GeSeS [P21/c] by HSE -> formation energy per atom -0.36 eV atom⁻¹
LaMn4Al8 [I4/mmm] by r²SCAN -> formation energy per atom -0.34 eV atom⁻¹
SiSe [Pnma] by optB86b-vdW -> formation energy per atom -0.15 eV atom⁻¹
Ra2ZrS4 [I4/mmm] by r2SCAN+rVV10 -> formation energy per atom -2.21 eV atom⁻¹
Ag2CdSnSeS3 [Pc] by r2SCAN+rVV10 -> formation energy per atom -0.43 eV atom⁻¹
VSCl [C2/m] by r2SCAN+rVV10 -> formation energy per atom -1.45 eV atom⁻¹
Zn2NBr [Pna21] by r²SCAN -> formation energy per atom -0.52 eV atom⁻¹
rock-salt CdTe [Fm-3m] by r2SCAN+rVV10 -> formation energy per atom -0.40 eV atom⁻¹ [measured: CdTe (β, F-43m): formation enthalpy = -100 kJ/mol]
Li4Ag4Cd3 [Immm] by r²SCAN -> formation energy per atom -0.18 eV atom⁻¹
ErCu2Ga2 [I4/mmm] by r²SCAN -> formation energy per atom -0.46 eV atom⁻¹
SrPdTeO6 [P312] by r2SCAN+rVV10 -> formation energy per atom -1.57 eV atom⁻¹
Cs3OsO4 [I4/mmm] by r²SCAN -> formation energy per atom -1.50 eV atom⁻¹
PbLu2Se4 [Pnma] by HSE -> formation energy per atom -1.63 eV atom⁻¹
CaLa2Sb2 [P4/mbm] by r2SCAN+rVV10 -> formation energy per atom -1.27 eV atom⁻¹
Ti4CO5 [C2/m] by GGA-PBEsol -> formation energy per atom -2.61 eV atom⁻¹
TiP-type ZrAs [P63/mmc] by r²SCAN -> formation energy per atom -1.33 eV atom⁻¹
V3MoO6 [R3] by r2SCANh -> formation energy per atom -2.57 eV atom⁻¹
TaAl5 [P4/nmm] by rev-vdW-DF2 -> formation energy per atom -0.17 eV atom⁻¹
ilmenite-type ZnTiO3 by HSE06+D3 -> formation energy per atom -2.55 eV atom⁻¹ [measured: formation enthalpy = -309.1 kcal/mol (298 K)]
Cs4Re6S13 [C2/c] by r2SCAN+rVV10 -> formation energy per atom -0.93 eV atom⁻¹
Zr4C3N [R-3m] by r²SCAN -> formation energy per atom -1.28 eV atom⁻¹
MgSb2Te4 [R-3m] by r2SCAN+rVV10 -> formation energy per atom -0.37 eV atom⁻¹
NaInSn2 [P212121] by r²SCAN -> formation energy per atom -0.21 eV atom⁻¹
TlAg6F12 [R-3] by r²SCAN -> formation energy per atom -1.42 eV atom⁻¹
NaLuO2 [R-3m] by r2SCANh -> formation energy per atom -3.07 eV atom⁻¹
La3InS6 [R-3] by r2SCAN+rVV10 -> formation energy per atom -2.02 eV atom⁻¹
antiperovskite Ni3InN by r²SCAN -> formation energy per atom -0.14 eV atom⁻¹
Ru2GeP [P21/c] by r²SCAN -> formation energy per atom -0.48 eV atom⁻¹
alpha-La(IO3)3 by r²SCAN -> formation energy per atom -1.06 eV atom⁻¹ [measured: La(IO3)3 (phase not stated): formation enthalpy = -334 kcal/mol, or -1.11 eV/atom (298 K)]
BiBr2Cl [C2/m] by HSE06+D3 -> formation energy per atom -0.86 eV atom⁻¹
LaMgBi2 [P4/nmm] by GGA-PBEsol -> formation energy per atom -0.65 eV atom⁻¹
LiPtIn4 [I4/mcm] by r²SCAN -> formation energy per atom -0.42 eV atom⁻¹